Simulation summary

Formula & Symmetry & System & Method & Number of Li atoms inserted per formula unit \\
\hline
YNbO4 & P2/c & element: Li & the filling of voids (a learned potential's choice of filling) & 1 \\